Computed values

Q: What does BEEF-vdW give for PbSnTi2Ta4 (C2) (remark: doubtful: it includes the strain energy of another functional's geometry)?
A: The energy of mixing from Ti6SnPb and Ta6SnPb in the F4132 structure is 14.85 meV/atom.